Task: estimate the LDA result for NbPd4 intermetallic in I4/m.
Answer: mean density of states in a window of roughly ±0.2 eV centred on EF 0.795 states/eV per atom

Task: estimate the optPBE-vdW result for SrAgIn2 intermetallic in R-3m.
Answer: mean density of states in a window of roughly ±0.2 eV centred on EF 0.474 states/eV per atom, average Fermi velocity 5.770 10⁵ m/s, Hill shear modulus 16.37 GPa, Hill-averaged Young's modulus 42.59 GPa, second-order elastic constant C11 72.68 GPa and second-order elastic constant C12 26.90 GPa